{"formula": "low-density non-crystalline InGaZnO₄ (mass density 5.53 g/cm³)", "case": "Zn atom (bonded to 5 O; 2.22 Å from the defect) at an O vacancy holding one H (charge +1; as H on metal; the missing O was bonded to 3 Ga and 1 Zn; nearest metals Ga at 2.1 Å, Zn at 2.2 Å, Ga at 2.4 Å, Ga at 2.5 Å and Ga at 3.1 Å)", "xc": "LAK on r²SCAN geometries", "remark": "such values missed their lab check; a learned potential made the glass; the structure isn't a minimum in HSE06", "nuclear quadrupole coupling constant C_Q of ⁶⁷Zn [MHz]": 24.7}
{"formula": "amorphous indium gallium zinc oxide with an atomic ratio of In:Ga:Zn = 2:1:3", "case": "Zn atom (bonded to 4 O; to 6 O without the defect; 3.15 Å from the defect) at interstitial H (charge -1; as a hydroxyl; nearest metals In at 2.5 Å, Zn at 2.7 Å, In at 2.8 Å, In at 2.8 Å and In at 3.1 Å)", "xc": "HSE06 on r²SCAN geometries", "remark": "such values missed their lab check; a learned potential made the glass; it may ionize in a larger cell; metals trap two of the electrons, and in HSE06 such forms are almost never as stable as charge +1; includes a lasting rearrangement of the glass", "nuclear quadrupole coupling constant C_Q of ⁶⁷Zn [MHz]": -17.9}
{"formula": "amorphous indium gallium zinc oxide with an atomic ratio of In:Ga:Zn = 3:1:2", "case": "Zn atom (bonded to 4 O; 3.43 Å from the defect) at an O vacancy (charge +2; the missing O was bonded to 1 In and 3 Zn; nearest metals Zn at 2.2 Å, In at 2.3 Å, Zn at 2.5 Å, Zn at 2.5 Å and Zn at 3.4 Å)", "xc": "HSE06 on r²SCAN geometries", "remark": "such values missed their lab check; a learned potential made the glass", "nuclear quadrupole coupling constant C_Q of ⁶⁷Zn [MHz]": 26.4}
{"formula": "amorphous In-Ga-Zn oxide (In:Ga:Zn = 4:2:3)", "case": "Zn atom (bonded to 4 O; to 5 O without the defect; 1.87 Å from the defect) at an O vacancy (charge 0; the missing O was bonded to 2 In, 1 Ga and 1 Zn; nearest metals In at 1.7 Å, Zn at 1.9 Å, In at 2.5 Å, Ga at 2.6 Å and Zn at 3.5 Å)", "xc": "HSE06 on r²SCAN geometries", "remark": "such values missed their lab check; a learned potential made the glass; it may ionize in a larger cell", "nuclear quadrupole coupling constant C_Q of ⁶⁷Zn [MHz]": -8.9}
{"formula": "amorphous indium gallium zinc oxide with an atomic ratio of In:Ga:Zn = 1:1:2", "case": "Zn atom (bonded to 4 O; 3.49 Å from the defect) at an O vacancy holding two H (charge 0; as two H on metals; the missing O was bonded to 1 In and 3 Zn; nearest metals Zn at 1.8 Å, In at 2.1 Å, Zn at 2.1 Å, Zn at 2.6 Å and Zn at 3.5 Å)", "xc": "HSE06 on r²SCAN geometries", "remark": "such values missed their lab check; a learned potential made the glass", "nuclear quadrupole coupling constant C_Q of ⁶⁷Zn [MHz]": -15.2}
{"formula": "amorphous Ga-Zn oxide (Ga:Zn = 5:1)", "case": "Zn atom (bonded to 5 O at 1.93 to 2.47 Å), defect-free, quenched sample 1", "xc": "r²SCAN with semicore states", "remark": "such values missed their lab check; a learned potential made the glass", "nuclear quadrupole coupling constant C_Q of ⁶⁷Zn [MHz]": 18.7}
{"formula": "amorphous indium zinc oxide with an atomic In:Zn ratio of 1:3", "case": "Zn atom (bonded to 4 O; 3.10 Å from the defect) at an O vacancy (charge 0; the missing O was bonded to 3 In and 1 Zn; nearest metals In at 2.0 Å, In at 2.0 Å, In at 2.7 Å, Zn at 2.7 Å and Zn at 2.9 Å)", "xc": "HSE06 on r²SCAN geometries", "remark": "such values missed their lab check; a learned potential made the glass; it may ionize in a larger cell", "nuclear quadrupole coupling constant C_Q of ⁶⁷Zn [MHz]": -16.4}
{"formula": "amorphous In-Zn oxide (In:Zn = 2:1)", "case": "Zn atom (neighbours O at 1.85, 1.92, 2.01 and 2.48 Å; nearest metal Zn at 2.98 Å; 1.92 Å from the defect) at an O vacancy (charge +2; the missing O was bonded to 3 In and 1 Zn; nearest metals Zn at 1.9 Å, In at 2.3 Å, In at 2.6 Å, In at 2.7 Å and In at 3.2 Å)", "xc": "HSE06 on r²SCAN geometries", "remark": "such values missed their lab check; a learned potential made the glass", "nuclear quadrupole coupling constant C_Q of ⁶⁷Zn [MHz]": 47.8, "EFG asymmetry parameter η": 0.64}
{"formula": "amorphous indium zinc oxide with an atomic In:Zn ratio of 1:2", "case": "Zn atom (bonded to 5 O; 3.62 Å from the defect) at interstitial H (charge -1; as H on metal; nearest metals In at 1.9 Å, In at 1.9 Å, In at 3.1 Å, Zn at 3.1 Å and Zn at 3.2 Å)", "xc": "HSE06 on r²SCAN geometries", "remark": "such values missed their lab check; a learned potential made the glass; usually not the lowest form at this charge", "nuclear quadrupole coupling constant C_Q of ⁶⁷Zn [MHz]": 12.4}
{"formula": "amorphous indium gallium zinc oxide with an atomic ratio of In:Ga:Zn = 1:3:6", "case": "Zn atom (bonded to 4 O; 3.74 Å from the defect) at an O vacancy (charge 0; the missing O was bonded to 1 In, 2 Ga and 1 Zn; nearest metals Ga at 1.7 Å, Ga at 1.7 Å, Zn at 1.8 Å, In at 2.7 Å and Ga at 3.2 Å)", "xc": "HSE06 on r²SCAN geometries", "remark": "such values missed their lab check; a learned potential made the glass", "nuclear quadrupole coupling constant C_Q of ⁶⁷Zn [MHz]": 15.7}
{"formula": "amorphous indium gallium zinc oxide with an atomic ratio of In:Ga:Zn = 1:3:2", "case": "Zn atom (bonded to 4 O; 3.85 Å from the defect) at an O vacancy (charge +2; the missing O was bonded to 1 In, 1 Ga and 1 Zn; nearest metals Zn at 2.4 Å, In at 2.5 Å, Ga at 2.8 Å, Zn at 3.1 Å and Zn at 3.3 Å)", "xc": "HSE06 on r²SCAN geometries", "remark": "such values missed their lab check; a learned potential made the glass; the sign means little, as η is near 1", "nuclear quadrupole coupling constant C_Q of ⁶⁷Zn [MHz]": -24.3}
{"formula": "amorphous indium gallium zinc oxide with an atomic ratio of In:Ga:Zn = 1:2:1", "case": "Zn atom (bonded to 4 O; to 5 O without the defect; 3.29 Å from the defect) at an O vacancy holding two H (charge 0; as two H on metals; the missing O was bonded to 1 In, 2 Ga and 1 Zn; nearest metals Zn at 1.9 Å, Ga at 2.0 Å, In at 2.2 Å, Ga at 3.0 Å and Ga at 3.2 Å)", "xc": "LAK on r²SCAN geometries", "remark": "such values missed their lab check; a learned potential made the glass; includes a lasting rearrangement of the glass; the sign means little, as η is near 1", "nuclear quadrupole coupling constant C_Q of ⁶⁷Zn [MHz]": 20.8}
{"formula": "amorphous Ga-Zn oxide (Ga:Zn = 2:1)", "case": "Zn atom (bonded to 4 O; 3.85 Å from the defect) at an O vacancy holding one H (charge -1; as H on metal; the missing O was bonded to 2 Ga and 2 Zn; nearest metals Ga at 1.1 Å, Ga at 1.7 Å, Zn at 2.5 Å, Ga at 3.2 Å and Zn at 3.4 Å)", "xc": "LAK on r²SCAN geometries", "remark": "such values missed their lab check; a learned potential made the glass; metals trap two of the electrons, and in HSE06 such forms are almost never as stable as charge +1; includes a lasting rearrangement of the glass", "nuclear quadrupole coupling constant C_Q of ⁶⁷Zn [MHz]": 38.3}
{"formula": "amorphous gallium zinc oxide with an atomic Ga:Zn ratio of 1:5", "case": "Zn atom (bonded to 4 O at 1.89 to 2.20 Å), non-defective cell, melt-quench realization 2", "xc": "r²SCAN with semicore states", "remark": "such values missed their lab check; a learned potential made the glass", "nuclear quadrupole coupling constant C_Q of ⁶⁷Zn [MHz]": 22.0}
{"formula": "amorphous Ga-Zn oxide (Ga:Zn = 1:2)", "case": "Zn atom (bonded to 4 O; 2.53 Å from the defect) at an O vacancy holding two H (charge +2; as one H on metal and a hydroxyl; the missing O was bonded to 2 Ga and 1 Zn; nearest metals Ga at 1.8 Å, Ga at 1.9 Å, Zn at 2.3 Å, Zn at 2.7 Å and Zn at 3.6 Å)", "xc": "LAK on r²SCAN geometries", "remark": "such values missed their lab check; a learned potential made the glass", "nuclear quadrupole coupling constant C_Q of ⁶⁷Zn [MHz]": 20.3}
{"formula": "amorphous indium gallium zinc oxide with an atomic ratio of In:Ga:Zn = 2:1:2", "case": "Zn atom (bonded to 4 O; 3.07 Å from the defect) at interstitial H (charge -1; as H on metal; nearest metals In at 1.9 Å, In at 2.0 Å, Zn at 3.1 Å, Zn at 3.3 Å and Zn at 3.5 Å)", "xc": "LAK on r²SCAN geometries", "remark": "such values missed their lab check; a learned potential made the glass; usually not the lowest form at this charge; includes a lasting rearrangement of the glass", "nuclear quadrupole coupling constant C_Q of ⁶⁷Zn [MHz]": -23.1}